Computed values

AlSiP (R3m) by PBEsol on HSE06 bands with spin–orbit coupling -> electron mobility at 300 K (mean over directions) 283.5 cm²/(V s), electron mobility at 300 K (in the basal plane) 353.1 cm²/(V s), electron mobility at 300 K (along c) 144.3 cm²/(V s), hole mobility at 300 K (mean over directions) 195.9 cm²/(V s), hole mobility at 300 K (in the basal plane) 254.7 cm²/(V s), hole mobility at 300 K (along c) 78.38 cm²/(V s)
Co3 Cr2 Mo1 Ta6 (Immm, orthorhombic) by SevenNet-l3i5 (machine-learned potential) -> lowest optical phonon at the zone centre (negative if imaginary) 52.00 cm⁻¹